DFT results

With PBEsol, we obtain for Ta2VC3 (Immm) (remark: doubtful: it includes the strain energy of another functional's geometry) an energy relative to the composition-weighted average of TaC and VC in their Fm-3m forms of 33.10 meV atom⁻¹.